the study of a defect (r2SCAN+rVV10, against HSE06's band edges, with one trapped carrier's self-interaction removed) gives Be on the Al site in MgAl2TeSeS2 [R3m] a defect's formation energy in mid-gap, under the growth that favours it of 0.53 eV.
the study of a defect (r2SCAN, against HSE06's band edges) predicts that a Cu interstitial defect in YSc2AlO6 [Cmc21] has a defect's formation energy in mid-gap, under the growth that favours it of 3.13 eV and a mid-gap cost of interstitial Cu from its element of 3.13 eV.
the study of a defect (r2SCAN+rVV10, against HSE06's band edges) gives a H interstitial defect in Sc3TiRh4SbTe3 [P-43m] a defect's formation energy in mid-gap, under the growth that favours it of 1.85 eV.
the study of a defect (r2SCAN+rVV10, against HSE06's band edges) gives S on the Cl site in Ag2PdCl4 [Cmce] a defect's formation energy in mid-gap, under the growth that favours it of 1.13 eV.
the study of a defect (r2SCAN, against HSE06's band edges, with one trapped carrier's self-interaction removed) predicts that N on O's site in LiPtRhO4 [P21/m] has a defect's formation energy in mid-gap, under the growth that favours it of 2.21 eV.
the study of a defect (r2SCAN, against HSE06's band edges) predicts that Sc on Hf's site in perovskite SrHfS3 [Pnma] has a defect's formation energy in mid-gap, under the growth that favours it of 0.22 eV.
the study of a defect (r2SCAN+rVV10, against HSE06's band edges) gives a H interstitial defect in Cu2BeSiTe4 [Pmn21] a defect's formation energy in mid-gap, under the growth that favours it of 1.41 eV.
the study of a defect (r2SCAN+rVV10, against HSE06's band edges) predicts that a H interstitial defect in InAl7Sb8 [C2] has a defect's formation energy in mid-gap, under the growth that favours it of 1.55 eV.
the study of a defect (r2SCAN, against HSE06's band edges) predicts that a H interstitial defect in NiGa32As32 [R3m] has a defect's formation energy in mid-gap, under the growth that favours it of 1.36 eV.
the study of a defect (r2SCAN+rVV10, against HSE06's band edges) predicts that P on S's site in MgCdZnS3 [Cc] has a defect's formation energy in mid-gap, under the growth that favours it of 1.25 eV.
the study of a defect (r2SCAN, against HSE06's band edges) predicts that Zn on the In site in CsInS2 [C2/c] has a defect's formation energy in mid-gap, under the growth that favours it of 0.47 eV.
the study of a defect (r2SCAN, against HSE06's band edges) gives P on the S site in MgBe2S3 [R3m] a defect's formation energy in mid-gap, under the growth that favours it of 1.71 eV.
the study of a defect (r2SCAN, against HSE06's band edges) gives interstitial Cu in coesite (SiO2) [C2/c] a defect's formation energy in mid-gap, under the growth that favours it of 3.05 eV and a mid-gap cost of interstitial Cu from its element of 3.05 eV.
the study of a defect (r2SCAN+rVV10, against HSE06's band edges) predicts that interstitial H in Ca2MgSnTe4 [R-3m] has a defect's formation energy in mid-gap, under the growth that favours it of 1.52 eV.
the study of a defect (r2SCAN, against HSE06's band edges) gives Sb on S's site in BaZnS2 [Pnma] a defect's formation energy in mid-gap, under the growth that favours it of 1.27 eV.
the study of a defect (r2SCAN+rVV10, against HSE06's band edges, with one trapped carrier's self-interaction removed) predicts that K on the Ba site in Ba2PtTiO6 [Fm-3m] has a defect's formation energy in mid-gap, under the growth that favours it of 0.37 eV.
the study of a defect (r2SCAN+rVV10, against HSE06's band edges) predicts that interstitial H in YSiTe3 [R-3] has a defect's formation energy in mid-gap, under the growth that favours it of 1.56 eV.
the study of a defect (r2SCAN+rVV10, against HSE06's band edges) predicts that C on the N site in WSi2N4 [P63/mmc] has a defect's formation energy in mid-gap, under the growth that favours it of 1.16 eV.
the study of a defect (r2SCAN, against HSE06's band edges) predicts that a H interstitial defect in Ba2CaSnTe4 [Ama2] has a defect's formation energy in mid-gap, under the growth that favours it of 1.41 eV.
the study of a defect (r2SCAN+rVV10, against HSE06's band edges) predicts that interstitial H in In8AsP7 [Pm] has a defect's formation energy in mid-gap, under the growth that favours it of 1.62 eV.
the study of a defect (r2SCAN, against HSE06's band edges) predicts that a Na interstitial defect in MgAl2SiN4 [I-42m] has a defect's formation energy in mid-gap, under the growth that favours it of 4.47 eV and a mid-gap cost of interstitial Na from its element of 4.47 eV.
the study of a defect (r2SCAN+rVV10, against HSE06's band edges) gives a H interstitial defect in Y2Te2S [R-3m] a defect's formation energy in mid-gap, under the growth that favours it of 1.14 eV.
the study of a defect (r2SCAN, against HSE06's band edges) predicts that a Ru interstitial defect in Y3InO6 [R-3] has a defect's formation energy in mid-gap, under the growth that favours it of 3.22 eV and a mid-gap cost of interstitial Ru from its element of 3.22 eV.
the study of a defect (r2SCAN, against HSE06's band edges) predicts that a H interstitial defect in kotoite-type Cd3(BO3)2 has a defect's formation energy in mid-gap, under the growth that favours it of 0.45 eV.